DFT-r2SCAN run on Ba2Ir2ZnSn3 (Cm) finished: formation energy = -0.5 eV per atom
DFT-r2SCAN run on ScPdAuGa (F-43m) finished: formation energy = -0.7 eV per atom
DFT-r2SCAN run on Sc₂RhIn₈ (P4/mmm, no. 123) finished: formation energy = -0.4 eV per atom
DFT-r2SCAN run on Sr₆PdPt₂ (P-31m, no. 162) finished: formation energy = -0.6 eV per atom
DFT-r2SCAN run on ScTa₄Fe₅ (P4/mmm, no. 123) finished: formation energy = 0.0 eV per atom
DFT-r2SCAN run on ScZr₂Ti (Pmmn, no. 59) finished: formation energy = 0.1 eV per atom
DFT-r2SCAN run on LaMgAg4In2 (R-3m) finished: formation energy = -0.3 eV per atom
DFT-r2SCAN run on FeCo₄Ga₃ (P4/mmm, no. 123) finished: formation energy = -0.2 eV per atom
DFT-r2SCAN run on Pd₈SnSb₂ (C2/m, no. 12) finished: formation energy = -0.4 eV per atom
r2SCAN+rVV10 run on ordered Ta₀.₅Nb₀.₅Te₂ (P-6m2, no. 187) finished: formation energy = -0.5 eV per atom
DFT-r2SCAN run on Zn₂SnF₆ (P-31m, no. 162) finished: formation energy = -2.5 eV per atom
r2SCAN+rVV10 run on Ta₂NbMoTe₈ (Imm2, no. 44) finished: formation energy = -0.4 eV per atom